{"compound": "Hf1 S6 Ta1 Zr1", "space_group": "P312, #149", "system": "nanosheet, 2 ML", "method": "r2SCAN+SOC", "DOS within ~0.2 eV of EF [states/eV per atom]": 0.405}
{"compound": "In2 Sn5(010) surface", "space_group": "Immm, #71", "system": "thickness t = 11.2 Å", "method": "DFT-r2SCAN", "remark": "doubtful", "DOS within ~0.2 eV of EF [states/eV per atom]": 0.458}